Computed values

orthorhombic ordered KNa1.5Li0.5NiO2 (C222) / DFT-PBEsol / formation energy from the elements -1.10 eV atom⁻¹